First-principles data

crystal  space group  case  theory  remark  result
fluorine interstitial (F_i) in a-In-Ga-Zn-O with In:Ga:Zn = 1:4:1  -  site where it relaxes to a fluoride ion in the -1 charge state, F coordinated to Ga (2.02 Å) and In (2.11 Å), Fermi level at the CBM, relative to ½F2  DD-PBE0  a learned potential made the glass; not checked against measurements; one site in one model  formation energy in charge state -1 -4.03 eV
AlN(10-10) with all top-layer Al and N atoms singly terminated by OH and H, respectively  -  etch step *Al + *OH + HCl(g) → *Al-Cl + H2O(g) (HCl turning OH into H2O), simulation cell of 0.93 nm²  r²SCAN+rVV10  the saddle covers only a later part of the step; the surface is metastable, as it has a lower form  change Δp in the outward component of the cell's electric dipole moment from the starting surface to the activated complex 0.01 e Å
bare tungsten(110)  -  reaction [C4H7O]* + Hf(NEtMe)4 → NEtMe* + [C4H7O]Hf(NEtMe)3* (Hf(NEtMe)4 = tetrakis(ethylmethylamido)hafnium) at a full inhibitor layer of butanal (bound by butanal → C4H7O* + ½ H2; 4.0 per nm²), A = 1.48 nm² per cell  optB88-vdW//r²SCAN+rVV10  not checked against measurements; the top may be a constrained point on the way into the layer  ETS relative to the separated reactants 3.17 eV
Mo2As3  C2/m, monoclinic  relaxed using the r2SCAN functional, b the shortest axis and a the longest  HSE06 + Boltzmann transport with a constant relaxation time  the same calculation in r2SCAN missed its lab check on Hall coefficients for a constant mean free path; a component's sign depends on the scattering that is assumed; so anisotropic that a polycrystal's value can lie far from the mean  ordinary Hall coefficient R0 in the weak-field limit at 295 K, averaged over directions (negative for electron-like carriers) 11.7 ×10⁻¹⁰ m³/C
a-GaZnO (Ga:Zn = 2:1)  -  Ga atom (bonded to 5 O at 1.83 to 2.06 Å), defect-free quenched configuration #1  r²SCAN with semicore states  such values missed their lab check; a learned potential made the glass  nuclear quadrupole coupling constant C_Q of ⁷¹Ga -12.1 MHz
acetylacetone (enol) adsorbed on hydroxylated α-Al2O3(0001), with 15.3 bridging OH per nm²  -  coverage 0.73 per nm², intact  r²SCAN+rVV10  not checked against measurements  adsorbate binding energy Eb (more negative = stronger binding) -0.84 eV
gaseous MoO(NH2)⁺  -  triplet, cation of: amidooxomolybdenum  ωB97M-V//ωB97X-D3(BJ)  the singlet is spin-contaminated, so the true gap is probably about twice this  singlet–triplet electronic energy gap (ES − ET) 0.26 eV
PtAl  P213, cubic  substrate-free layer, 0.34 nm thick, parallel to the (110) plane, 6 atomic planes, both surfaces ending in Al 0.65 Å above the adjacent Al/Pt plane as cut, [001] transport direction, at 300 K  RPBE on rescaled r²SCAN geometries  not checked against measurements  Sharvin conductance per unit width 4.65 G₀/nm; conductance per unit cross-section in the ballistic limit 1.03 ×10¹⁵ S/m²; bulk-normalized ballistic conductance per area 4.45; σ/σ_bulk in the constant relaxation time approximation with τ = τ_bulk 5.61
reaction of TiI4 with N2H4 to form Ti(NH2NH)I3 and HI in the gas phase  -  -  r²SCAN-D4//ωB97X-D3(BJ)  the same calculation in ωB97M-V missed its lab check on activation energies  298 K enthalpy of the transition structure for elementary step 2 of 2 on the singlet PES relative to infinitely separated reactants -33.6 kJ/mol
orthorhombic germanium monoselenide  -  Fe in an interstitial position (Fe(i))  r²SCAN+rVV10  this charge state isn't settled  r_min(Fe–Se), charge state q = +2 2.37 Å; r_min(Fe–Ge), charge state q = +1 2.35 Å; r_min(Fe–Ge), charge state q = 0 2.39 Å; r_min(Fe–Ge), charge state q = -1 2.30 Å
HfBi2  Pnnm, orthorhombic  at the r2SCAN equilibrium geometry, lattice constants ordered c < a < b  LAK  without dispersion, so weakly bound layers or chains may lie too far apart  specific Sharvin conductance, (111) plane 0.112 ×10¹⁵ S/m²
polar orthorhombic (Pca21) Hf0.5Zr0.5O2 with Yb on 18.8% of the cation sites and compensating vacancies on 4.69% of the O sites  -  stress-free, one quasi-random Hf13Zr13Yb6O61 cell  DFT (r2SCAN)  not checked against measurements; the polar phase is strongly distorted  a-axis length 5.256 Å; unit-cell dimension along the b axis 5.095 Å; unit-cell parameter c 5.138 Å
a-InGaO (In:Ga = 1:2)  -  O atom (bonded to 2 In and 1 Ga; 3.00 Å from the defect) at interstitial H (charge -1; as a hydroxyl; nearest metals In at 2.4 Å, In at 2.7 Å, In at 2.7 Å, In at 2.8 Å and In at 3.0 Å)  DFT (r2SCAN)  not checked against measurements; a learned potential made the glass; it may ionize in a larger cell; metals trap two of the electrons, and in HSE06 such forms are almost never as stable as charge +1; includes a lasting rearrangement of the glass; without the cell's charged background, about 0.2 eV higher per unit of positive charge; with the core hole its sign may differ  O 1s binding energy shift in the initial-state approximation, relative to the O mean in the pristine film 0.04 eV; O 1s binding energy shift in the initial-state approximation, relative to the same atom without the defect -0.04 eV
the gas-phase dissociation SiCl(OMe)2 → SiCl(OMe) + OCH3  -  -  CCSD(T)//ωB97X-D3(BJ)  not checked against measurements  bond dissociation energy D_0 2.88 eV
an N dangling bond (backed by three Ga) near the interface of HfO2 on GaN(0001)  -  1.3 Å into the GaN from interface 2, the N face, (000-1), of GaN against HfO2  DFT (r2SCAN)  one site in one model; a metastable level in HSE06; the same calculation in HSE06 failed its lab check on Si and SiC  energy of the 0/-1 transition level relative to the valence-band edge of GaN 0.98 eV
monoclinic ZrO2, space group P21/c, with Ca on 3.12% and Nb on 6.25% of cation sites  -  unstressed, disorder represented by a single Zr29Nb2CaO64 quasirandom cell  r²SCAN+rVV10  not checked against measurements  polycrystalline bulk modulus in the Hill approximation 163 GPa; isotropic aggregate shear modulus, (GV + GR)/2 91 GPa
free-standing InSe monolayer with Cl at the Se site  -  -  hybrid DFT (HSE06)  a shallow level, mostly set by the cell's size; depends on the cell's size; such values missed their lab check  ε(0/+1) − Ev 1.86 eV; Ec − ε(0/+1) 0.41 eV; vacuum-referenced (+1/0) charge transition level -4.57 eV
the reaction CHCHCHCCH* → CHCHCH* + CHC* on Hf/N-terminated HfN(100)  -  -  harmonic transition-state theory on optB88-vdW//rev-vdW-DF2  the same calculation in rev-vdW-DF2 missed its lab check on barriers; the program warned about an electronic state  log10 of the forward rate constant in s⁻¹ at 200 °C 4.2; log10 of the forward rate constant in s⁻¹ at 300 °C 5.6; log10 of the forward rate constant in s⁻¹ at 400 °C 6.6; log₁₀(k_−1/s⁻¹), reverse step, per site with θ = 1 for each reacting adsorbate, T = 300 °C 8.4
substitutional Al on the Zr site in amorphous Zr61Ni39  -  avg. over sites  PBEsol on r²SCAN geometries  not checked against measurements; a learned potential made the glass; only 2 sites gave a value  energy of substitution with Al and Zr chemical potentials taken from the bulk elements -0.47 eV
hexagonal molybdenum disilicide  -  Ta in an interstitial position (Ta(i))  r²SCAN with HSE06 band edges  an unsure finite-size correction; a lower state may be missing; the guest may have taken a host atom's site; this method missed its lab check on levels  E_ZPL (hole capture, initial charge -1) 0.30 eV
amorphous In-Ga-Zn-O (In:Ga:Zn = 2:1:2)  -  Zn atom (bonded to 4 O at 1.97 to 2.00 Å), defect-free quenched configuration #1  DFT (r2SCAN)  such values missed their lab check; a learned potential made the glass  ⁶⁷Zn NQCC (C_Q) 16.1 MHz; quadrupolar asymmetry parameter ηQ 0.64
O2 group replacing one S atom in a suspended 1T-PtS2 monolayer  -  -  hybrid DFT (HSE06)  such values missed their lab check  ε(0/+1) − Ev -0.17 eV; Ec − ε(0/+1) 2.85 eV; vacuum-referenced (+1/0) charge transition level -7.18 eV; ε(-1/0) − Ev 2.74 eV; Ec − ε(-1/0) -0.05 eV; vacuum-referenced (0/-1) charge transition level -4.28 eV
ferroelectric orthorhombic (Pca2_1) HfO2 with 1.56% uncompensated oxygen vacancies (per O site)  -  Pbcm-mediated uniform switching, O displaced through the metal planes, Hf32O63 supercell, no external stress  DFT (r2SCAN)  the same calculation in r2SCAN+rVV10 missed its lab check; real films switch at far lower fields  intrinsic coercive field for forward switching, from the steepest slope of the energy path 18.1 MV/cm; intrinsic coercive field for backward switching, from the steepest slope of the energy path 18.1 MV/cm
wurtzite ZnO with Mg on 50% of the cation sites  -  (0001) film at 0% biaxial strain, one quasi-random Zn24Mg24O48 cell, uniform polarization reversal through the layered hexagonal structure  r²SCAN+rVV10  -  spontaneous polarization Ps (half the switched charge along c) 80.6 μC cm⁻²; average displacement of the anions with respect to the cations 1.177 Å; average dynamical charge per anion along the switching path -2.00 e
clean (110) face of GaAs  -  reaction Bi (adatom) + As (top layer) → Bi (top layer) + As (adatom) (an adatom's exchange into the top layer), A = 1.35 nm² per surface cell  r²SCAN+rVV10  -  zero-point energy correction to the activation energy -0.01 eV; zero-point vibrational contribution to the energy of reaction -0.01 eV
1:1 complex formation in water (MoOF4(HF) + HF ⇄ MoF6(H2O))  -  -  PBE0-D3(BJ)/SMD//B3LYP-D4 with no outer waters  not checked against measurements, and ωB97M-V/SMD's mean absolute error on binding constants is 8.1 log units  log K value for the reaction at 25 °C -17.2
rearranged form of amorphous Si3N4 with NH2 and NH  -  one impact of a neutral 15 eV Ar atom, incident along the normal, on a line that passes 1.12 Å from N 4.2 Å below the top and 0.41 Å from Si 5.2 Å below the top, slab at 0 K, at the moment of the greatest force on the projectile  PBEsol on r²SCAN geometries  not checked against measurements; one trajectory, not a mean; a learned potential made the glass  potential energy change ΔE_pot from the resting slab and far-off projectile 5.06 eV
Cu (copper)  Fm-3m, cubic  under uniaxial strain perpendicular to (110), in-plane lattice parameters fixed  RPBE  past the first instability in r2SCAN  tensile Cauchy stress σ at a strain of 24% 16.4 GPa; tensile Cauchy stress σ at a strain of 24.8% 16.5 GPa; tensile Cauchy stress σ at a strain of 25.5% 16.6 GPa; tensile Cauchy stress σ at a strain of 26.2% 16.7 GPa; tensile Cauchy stress σ at a strain of 27% 16.7 GPa; tensile Cauchy stress σ at a strain of 27.8% 16.8 GPa
interstitial Cl in amorphous InGaZnO4 of low density (5.53 g/cm³)  -  mean over sites, Fermi level at the conduction band minimum, against ½Cl2  HSE06 (relaxed in HSE06)  a learned potential made the glass; not checked against measurements  formation energy in charge state -1 -1.09 eV
ionization equilibrium [Zn(C2H7O7P2)(H2O)4]⁺ ⇌ H⁺ + [Zn(C2H6O7P2)(H2O)4] in aqueous media  -  ligand, in any protonation state: 1-hydroxyethane-1,1-diphosphonate  r²SCAN-D4/SMD//B3LYP-D4 with no outer waters and a literature proton hydration energy  the same calculation in ωB97M-V/SMD missed its lab check; the method's mean absolute error on like measurements is 4.0 log units  pK_a at 25 °C -0.8
Y-doped polar orthorhombic ZrO2 (Pca2₁) with Y on 6.25% of cation sites and charge-compensating vacancies on 1.56% of O sites  -  (111)-oriented film at -2% epitaxial strain, biaxial, one Zr30Y2O63 special quasirandom structure, uniform switching through the t-phase  HSE06 on r²SCAN+rVV10 geometries  -  computed energy band gap (at the transition state) 5.1 eV
amorphous In-Ga-Zn-O (In:Ga:Zn = 2:2:1)  -  O atom (bonded to 3 In; 3.08 Å from the defect) at interstitial H (charge -1; as a hydroxyl; nearest metals Zn at 2.4 Å, Ga at 2.5 Å, In at 2.5 Å, In at 3.0 Å and Ga at 3.2 Å)  HSE06 on r²SCAN geometries  such values missed their lab check; a learned potential made the glass; it may ionize in a larger cell; metals trap two of the electrons, and in HSE06 such forms are almost never as stable as charge +1  electric quadrupole coupling constant C_Q of the O-17 nucleus 4.79 MHz